crystal, case, theory, remark, C_Q(¹⁷O) [MHz]
amorphous InGaZnO4 of low density (4.75 g/cm³), "O atom (bonded to 1 In, 1 Ga and 2 Zn at 1.93 to 2.17 Å), defect-free, quenched sample 7", r2SCAN with semicore states, such values missed their lab check; a learned potential made the glass, 2.63